Computed values

Q: What does rev-vdW-DF2 on r²SCAN+rVV10 geometries give for one HCl molecule in carbon-doped oxide (SiCOH) with one CH3 for every three Si (amorphous Si30C10O55H30 model) (in the limiting constriction of one cell, whose centre lies 1.31 Å from the nearest atom of the undistorted network, shortest contact 2.37 Å for H···H) (remark: not checked against measurements; the glass is a bond-switching model; what the saddle joins is unconfirmed; a lower path may be missing; the top is approximate, as no saddle converged)?
A: The permeation barrier (highest point on the lowest-barrier path through the glass, relative to the free gas) is 0.71 eV and the migration barrier from the lowest-energy site to the highest saddle point on the most favorable path through the glass is 1.15 eV.

Task: estimate the rev-vdW-DF2 on r²SCAN+rVV10 geometries result for one Cl2 molecule in amorphous SiO2 (at one cell's bottleneck, in a ring of 9 Si and 9 O atoms, centred 2.17 Å from the nearest atom of the undisturbed glass, closest contact Cl to O 2.71 Å) (remark: not checked against measurements; a learned potential made the glass).
Answer: permeation barrier (highest point on the lowest-barrier path through the glass, relative to the free gas) 1.37 eV and migration barrier from the lowest-energy site to the highest saddle point on the most favorable path through the glass 1.97 eV

Task: estimate the r²SCAN on r²SCAN+rVV10 geometries result for one CO2 molecule in hydrogenated amorphous silicon carbon nitride (SiCN:H) with 39 at.% H (model composition Si36N22C28H54) (remark: not checked against measurements; the glass is a bond-switching model; for the intact gas, which may also react with the glass; in some cells the top is approximate, as no saddle converged).
Answer: median Ea for permeation (highest transition state on the easiest route through the glass vs. the free gas, n = 5 cells) 0.47 eV and median diffusion barrier over 5 cells (highest point on the lowest-barrier path through the glass, relative to the lowest-energy site) 0.66 eV

Task: estimate the rev-vdW-DF2 on r²SCAN+rVV10 geometries result for one Ne atom in AlN (amorphous) (at the bottleneck of one cell, in a ring of 4 Al and 4 N atoms, centered 1.24 Å from the nearest atom of the unperturbed glass, shortest contact Ne–Al 1.94 Å) (remark: not checked against measurements; a learned potential made the glass; bonds of the glass change).
Answer: permeation barrier (highest point on the lowest-barrier path through the glass, relative to the free gas) 4.32 eV and migration barrier from the lowest-energy site to the highest saddle point on the most favorable path through the glass 3.74 eV

Task: estimate the rev-vdW-DF2 on r²SCAN+rVV10 geometries result for one He atom in amorphous carbon hydrogenated to 36 at.% H (model composition C96H54) (passing through the 23-membered carbon ring at one cell's bottleneck, centered 1.66 Å from the nearest atom of the glass before gas insertion, closest approach He to H 1.74 Å) (remark: not checked against measurements; the glass is a bond-switching model).
Answer: permeation barrier (highest point on the lowest-barrier path through the glass, relative to the free gas) 0.56 eV and migration barrier from the lowest-energy site to the highest saddle point on the most favorable path through the glass 0.55 eV

Q: What does r²SCAN on r²SCAN+rVV10 geometries give for one CH4 molecule in BPSG oxide with atomic ratios B/Si = 3/14 and P/Si = 2/14 (simulation cell Si28B6P4O75) (at the diffusion bottleneck of one supercell, ring containing 5 Si, 1 B, 1 P and 7 O, centred 1.93 Å from the nearest atom of the undistorted network, closest approach H···O 2.10 Å) (remark: not checked against measurements; the glass is a bond-switching model)?
A: The permeation barrier (highest point on the lowest-barrier path through the glass, relative to the free gas) is 1.55 eV and the migration barrier from the lowest-energy site to the highest saddle point on the most favorable path through the glass is 1.50 eV.

Task: estimate the r²SCAN on r²SCAN+rVV10 geometries result for one H2O molecule in Ta2O5 (amorphous) (at the bottleneck of one simulation cell, within a ring of 6 Ta and 6 O, centered 0.98 Å from the nearest atom of the unperturbed glass, shortest contact H···O 1.75 Å) (remark: not checked against measurements; a learned potential made the glass; bonds of the glass change; for the intact gas, which may also react with the glass; a lower path may be missing; the top is approximate, as no saddle converged).
Answer: permeation barrier (highest point on the lowest-barrier path through the glass, relative to the free gas) 0.83 eV and migration barrier from the lowest-energy site to the highest saddle point on the most favorable path through the glass 1.52 eV

Task: estimate the r²SCAN on r²SCAN+rVV10 geometries result for one N2 molecule in amorphous Al2SiO5 (at one cell's bottleneck, in a ring of 2 Al, 3 Si and 5 O atoms, centred 1.59 Å from the nearest atom of the undisturbed glass, closest contact N to Al 2.05 Å) (remark: not checked against measurements; a learned potential made the glass).
Answer: permeation barrier (highest point on the lowest-barrier path through the glass, relative to the free gas) 3.71 eV and migration barrier from the lowest-energy site to the highest saddle point on the most favorable path through the glass 2.59 eV

Task: estimate the r²SCAN+rVV10 result for one He atom in organosilicate glass (SiCOH) with CH2 as a quarter of its bridges (modelled as Si32C16O48H32) (at one cell's bottleneck, centred 1.88 Å from the nearest atom of the undisturbed glass, closest contact He to H 2.03 Å) (remark: not checked against measurements; the glass is a bond-switching model).
Answer: permeation barrier (highest point on the lowest-barrier path through the glass, relative to the free gas) 0.07 eV, migration barrier from the lowest-energy site to the highest saddle point on the most favorable path through the glass 0.10 eV and ZPE correction to the activation energy of permeation 0.03 eV

Q: What does r²SCAN+rVV10 give for one HCl molecule in organosilicate glass (SiCOH) with CH3/Si = 2/3 (Si27C18O45H54 model) (in the limiting constriction of one cell, whose centre lies 1.82 Å from the nearest atom of the undistorted network, shortest contact 2.24 Å for H···H) (remark: not checked against measurements; the glass is a bond-switching model; a lower path may be missing)?
A: The permeation barrier (highest point on the lowest-barrier path through the glass, relative to the free gas) is 0.04 eV, the migration barrier from the lowest-energy site to the highest saddle point on the most favorable path through the glass is 0.48 eV and the ZPE correction to the activation energy of permeation is 0.04 eV.

Task: estimate the PBE0-D3(BJ) on r²SCAN+rVV10 geometries result for one Xe atom in hydrogenated amorphous silicon nitride (SiN:H) with 20% H (modelled as Si44N62H26) (at one cell's bottleneck, in a ring of 8 Si and 8 N atoms, centred 1.27 Å from the nearest atom of the undisturbed glass, closest contact Xe to H 2.46 Å) (remark: not checked against measurements; the glass is a bond-switching model).
Answer: permeation barrier (highest point on the lowest-barrier path through the glass, relative to the free gas) 4.73 eV and migration barrier from the lowest-energy site to the highest saddle point on the most favorable path through the glass 4.01 eV

Q: What does r²SCAN on r²SCAN+rVV10 geometries give for one He atom in TiO2 (amorphous) (remark: not checked against measurements; a learned potential made the glass; in some cells what the saddle joins is unconfirmed, or the barrier is only a lower bound for its path)?
A: The median Ea for permeation (highest transition state on the easiest route through the glass vs. the free gas, n = 5 cells) is 1.33 eV and the median diffusion barrier over 5 cells (highest point on the lowest-barrier path through the glass, relative to the lowest-energy site) is 1.13 eV.

Task: estimate the rev-vdW-DF2 on r²SCAN+rVV10 geometries result for one triplet O2 molecule in organosilicate glass (SiCOH) with one methyl group to each Si (modelled as Si22C22O33H66) (at one cell's bottleneck, centred 1.68 Å from the nearest atom of the undisturbed glass, closest contact O to H 2.18 Å) (remark: not checked against measurements; the glass is a bond-switching model; the search can miss sites where the gas takes an electron or reacts; what the saddle joins is unconfirmed; the barrier is only a lower bound for its path; a lower path may be missing; the top is approximate, as no saddle converged).
Answer: permeation barrier (highest point on the lowest-barrier path through the glass, relative to the free gas) 0.46 eV and migration barrier from the lowest-energy site to the highest saddle point on the most favorable path through the glass 0.64 eV

Q: What does r²SCAN on r²SCAN+rVV10 geometries give for one CH4 molecule in amorphous SiO2 with one OH group per six Si atoms (Si36O75H6 model) (at the bottleneck of one simulation cell, within a ring of 7 Si and 7 O, centered 2.1 Å from the nearest atom of the unperturbed glass, shortest contact H···O 2.04 Å) (remark: not checked against measurements; the glass is a bond-switching model; counted from a lower form of the glass; a lower path may be missing)?
A: The permeation barrier (highest point on the lowest-barrier path through the glass, relative to the free gas) is 1.99 eV and the migration barrier from the lowest-energy site to the highest saddle point on the most favorable path through the glass is 2.00 eV.

Task: estimate the rev-vdW-DF2 on r²SCAN+rVV10 geometries result for one H2 molecule in HfSiO4 (amorphous) (remark: not checked against measurements; a learned potential made the glass; in some cells the top is approximate, as no saddle converged).
Answer: median Ea for permeation (highest transition state on the easiest route through the glass vs. the free gas, n = 5 cells) 0.63 eV and median diffusion barrier over 5 cells (highest point on the lowest-barrier path through the glass, relative to the lowest-energy site) 0.74 eV

Task: estimate the rev-vdW-DF2 on r²SCAN+rVV10 geometries result for one H2O molecule in amorphous silicon oxycarbide with 9% C and no H (modelled as Si42C10O64) (remark: not checked against measurements; the glass is a bond-switching model; for the intact gas, which may also react with the glass; in some cells the gas only turns or shifts at the saddle, or the top is approximate, as no saddle converged).
Answer: median Ea for permeation (highest transition state on the easiest route through the glass vs. the free gas, n = 5 cells) 0.15 eV and median diffusion barrier over 5 cells (highest point on the lowest-barrier path through the glass, relative to the lowest-energy site) 0.91 eV

Task: estimate the r²SCAN on r²SCAN+rVV10 geometries result for one HF molecule in hydrogenated amorphous silicon-carbon alloy (a-SiC:H) with 42 at.% H (model composition Si40C44H60) (bottleneck of the migration path in one cell (ring of 9 Si, 9 C), centred 1.58 Å from the nearest unperturbed host atom, with a shortest contact of 1.51 Å between H and H) (remark: not checked against measurements; the glass is a bond-switching model).
Answer: permeation barrier (highest point on the lowest-barrier path through the glass, relative to the free gas) 0.84 eV and migration barrier from the lowest-energy site to the highest saddle point on the most favorable path through the glass 1.14 eV

Task: estimate the rev-vdW-DF2 on r²SCAN+rVV10 geometries result for one Ne atom in Si2N2O (amorphous) (one amorphous cell, at its Si7N6O1 ring bottleneck, nearest atom 1.86 Å from the center in the gas-free matrix, minimum penetrant–matrix distance Ne–O 2.14 Å) (remark: not checked against measurements; a learned potential made the glass).
Answer: permeation barrier (highest point on the lowest-barrier path through the glass, relative to the free gas) 1.92 eV and migration barrier from the lowest-energy site to the highest saddle point on the most favorable path through the glass 1.69 eV

Task: estimate the PBE0-D3(BJ) on r²SCAN+rVV10 geometries result for one H2 molecule in glassy phosphosilicate network of composition Si32P4O74 with 0.125 P atoms per Si (one amorphous cell, at its Si9P1O10 ring bottleneck, nearest atom 2.13 Å from the center in the gas-free matrix, minimum penetrant–matrix distance H–O 2.35 Å) (remark: not checked against measurements; the glass is a bond-switching model).
Answer: permeation barrier (highest point on the lowest-barrier path through the glass, relative to the free gas) 0.21 eV and migration barrier from the lowest-energy site to the highest saddle point on the most favorable path through the glass 0.35 eV

Task: estimate the r²SCAN on r²SCAN+rVV10 geometries result for one H2O molecule in amorphous fluorinated silicon oxide (SiOF) with 7 at.% fluorine (simulation cell Si36F8O68) (remark: not checked against measurements; the glass is a bond-switching model; in some cells one of the path's saddles is unconfirmed, so the barrier may be too low).
Answer: median Ea for permeation (highest transition state on the easiest route through the glass vs. the free gas, n = 5 cells) 0.11 eV and median diffusion barrier over 5 cells (highest point on the lowest-barrier path through the glass, relative to the lowest-energy site) 0.44 eV